First-principles data

chalcopyrite MgGeAs₂ | r²SCAN+rVV10 | density 4.20 g/cc | formation energy ΔE_cp relative to the most competing phases 13 meV atom⁻¹ | cohesive energy per atom 3.35 eV atom⁻¹
Pb₂Bi₂O₂S₃ (C2/m) | Boltzmann equation in r²SCAN+rVV10 | relative coherence contribution to the lattice thermal conductivity at room temperature (BTE, r2SCAN) 13.20 % | highest-to-lowest directional ratio of lattice thermal conductivity κ_l at room temperature obtained by solving the BTE with r2SCAN force constants 3.33 | minimum over directions of the lattice thermal conductivity κ_l at room temperature from r2SCAN Boltzmann transport 0.86 W m⁻¹ K⁻¹ | average phonon linewidth-to-frequency ratio at room temperature from the Boltzmann transport equation with r2SCAN 4.19 % | isotropic average of the lattice thermal conductivity tensor at room temperature (Boltzmann transport, r2SCAN meta-GGA) 1.69 W m⁻¹ K⁻¹
Ga₄SnSb₂Se (I4̄2m) | DFT (r2SCAN) | density 5.36 g/cc | formation energy ΔE_cp relative to the most competing phases 44 meV atom⁻¹ | cohesive energy per atom 3.03 eV atom⁻¹
MgZnS₂ (Pna2₁) | DD-r²SCANH with spin-orbit coupling | calculated bandgap energy 4.9 eV
Mg₃ZnS₄ (P4̄3m) | G0W0 with spin-orbit coupling | calculated bandgap energy 5.0 eV
Ga3AlN4 (Pm) | G0W0 from r²SCAN, before the exciton | calculated QP gap E_g (G₀W₀, no e–h interaction) 4.11 eV
In₂Sn₃S₇ (P2₁/m) | r²SCAN+rVV10 | density 4.96 g/cc | formation energy ΔE_cp relative to the most competing phases 31 meV atom⁻¹ | cohesive energy per atom 3.70 eV atom⁻¹
MgHgZn₂Se₄ (I4̄2m) | Boltzmann equation in r²SCAN+rVV10 | relative coherence contribution to the lattice thermal conductivity at room temperature (BTE, r2SCAN) 4.46 % | highest-to-lowest directional ratio of lattice thermal conductivity κ_l at room temperature obtained by solving the BTE with r2SCAN force constants 1.31 | minimum over directions of the lattice thermal conductivity κ_l at room temperature from r2SCAN Boltzmann transport 1.97 W m⁻¹ K⁻¹ | average phonon linewidth-to-frequency ratio at room temperature from the Boltzmann transport equation with r2SCAN 2.30 % | isotropic average of the lattice thermal conductivity tensor at room temperature (Boltzmann transport, r2SCAN meta-GGA) 2.38 W m⁻¹ K⁻¹
CdSe (P3₂21) | r²SCAN+D3 | integrated intensity of the strongest infrared band 113 km/mol per formula unit | total integrated infrared absorption intensity per unit volume 9.04 km/mol per Å³ | strength of the most intense infrared absorption line normalised to the summed strength of all lines 26 % | maximum zone-center phonon frequency without the nonanalytic correction 203 cm^-1
Ta₆Nb₅ (C2/m), (511̄)-oriented surface | r²SCAN+rVV10 | surface energy 2.7 J/m^2
Sc₅As₂ (C2/c) | DFT (r2SCAN) (remark: the magnetic order is undecided) | largest local moment 0.23 μ_B | spontaneous magnetization 0.11 T | modulus of the electron spin polarization P(E_F) 4 %
CaNi₂(O₂)(PO₄)₂ (C2/m) | r²SCAN+U | bulk elastic modulus 76 GPa
CdGe₂O₅ (P1̄) | the Bethe-Salpeter equation for an X-ray absorption spectrum (on r²SCAN's bands) (remark: at one of O's 5 sites) | BSE absorption cross-section at the first O K-edge peak 2.39 Mb
Na₂GeS₃ (P2₁/c) | Boltzmann equation in r²SCAN+rVV10 | relative coherence contribution to the lattice thermal conductivity at room temperature (BTE, r2SCAN) 21.25 % | highest-to-lowest directional ratio of lattice thermal conductivity κ_l at room temperature obtained by solving the BTE with r2SCAN force constants 1.74 | minimum over directions of the lattice thermal conductivity κ_l at room temperature from r2SCAN Boltzmann transport 0.84 W m⁻¹ K⁻¹ | average phonon linewidth-to-frequency ratio at room temperature from the Boltzmann transport equation with r2SCAN 5.32 % | isotropic average of the lattice thermal conductivity tensor at room temperature (Boltzmann transport, r2SCAN meta-GGA) 1.15 W m⁻¹ K⁻¹
BaMo₄(PO₄)₆ (P1) | r²SCAN+U | G-modulus 46 GPa | E-modulus 110 GPa
CaPr₂ (I4/mmm), (110)-oriented surface | DFT (r2SCAN) | WF 2.8 eV
NbMo₆ (R3̄m) | DFT (r2SCAN) | volume per atom 16 Å^3/atom
melilite-type Sr₂ZnGe₂OS₆ | r²SCAN+rVV10 | G-modulus 26 GPa | E-modulus 67 GPa
SrPd₃Bi₂ (C2/m) | r²SCAN+rVV10 | density 10.19 g/cc | formation energy ΔE_cp relative to the most competing phases 3 meV atom⁻¹ | cohesive energy per atom 3.93 eV atom⁻¹ | DOS at the Fermi level 0.44 per eV per atom
MgZr₂N₃ (Immm) | DFT (r2SCAN) | bulk elastic modulus 225 GPa
Rb₃InSb₂ (Ibam) | DFT (r2SCAN) | density 3.87 g/cc | formation energy ΔE_cp relative to the most competing phases -15 meV atom⁻¹ | cohesive energy per atom 2.20 eV atom⁻¹
WMn2B4 (Immm) | DFT (r2SCAN) | G-modulus 210 GPa | E-modulus 502 GPa
Cu₂MgSnTe₄ (I4̄2m) | hybrid DFT (HSE06) | formation enthalpy -0.5 eV atom⁻¹
MgCd₂Se₃ (Cmc2₁) | DFT (r2SCAN) | density 4.81 g/cc | formation energy ΔE_cp relative to the most competing phases 1 meV atom⁻¹ | cohesive energy per atom 2.91 eV atom⁻¹